Calculated properties

| crystal | space group | case | method | remark | result |
|---|---|---|---|---|---|
| MgCdGe2P4 | I-4 | (103) facet | r2SCAN+rVV10 | - | surface energy 1.0 J m-2 |
| HoB | Cmcm | - | r2SCAN+D4 | - | volume per atom 18 Å³ per atom |
| Ba5Ga5Sn | P-6m2 | (0001) facet | r²SCAN | on the first side of (0001), C next to Ba, H to Ba and Sn | activation barrier Ea for CH4(ads) dissociation calculated with the r2SCAN functional 1.12 eV; energy barrier for dissociating gaseous CH4 on the surface (r²SCAN) 0.996 eV; r2SCAN final-state (FS) energy of CH4 split into neighbouring adsorbates 0.30 eV; ETS(CH4 dissociation, r²SCAN) 1.00 eV |
| YInTe3 | Cmc2_1 | - | r2SCAN+rVV10 | - | incompressibility 25 GPa |
| Bi24TaAs7S48 | P1 | - | HSE06 | - | calculated bandgap energy 1.5 eV |
| Cd2Sn2As3P | C2 | - | the study of doping limits (r2SCAN+rVV10, against HSE06's band edges) | - | CBM energy minus n-type Fermi-level pinning energy -0.65 eV; p-type doping limit relative to the valence band maximum -0.03 eV; larger of the n-type and p-type doping limits -0.03 eV |
| Ca4Mg3 | R-3 | - | r²SCAN | - | calculated bandgap energy 0.0 eV |
| Zr4N5 | C2/m | face: (3 1 -2), rich: N | r²SCAN | - | surface formation energy of the most stable termination of the (31−2) facet at the upper limit of the nitrogen chemical potential 1.36 J m-2; (31−2) work function (most stable termination, N-rich limit) 2.51 eV |
| Fe2Co3Ge | P-3m1 | - | r²SCAN | - | incompressibility 200 GPa |
| Bi3SbS6 | P2_1/m | (10-3) facet | r2SCAN+D4 | - | surface energy 0.3 J m-2 |
| Y3IrO | Cmcm | (130) facet | r2SCAN+rVV10 | - | surface energy 1.3 J m-2 |
| SrTi7Al24 | P4/mmm | (100) facet | r²SCAN | - | surface energy 1.4 J m-2 |
| VSiO3 | C2/c | - | r²SCAN | - | shear modulus 78 GPa; Young's modulus 199 GPa |
| CrTiO4 | Cmmm | - | r2SCAN+U | - | net magnetization 0.3 μB per atom |
| SnSe5 | C2/m | - | DD-RSH-CAM with spin-orbit coupling | - | calculated bandgap energy 0.8 eV |
| CuGeAsTe | R3m | - | HSE06+D3 | - | mass density 5.99 g/cm^3; formation energy ΔEcp relative to the most competing phases 72 meV atom⁻¹ |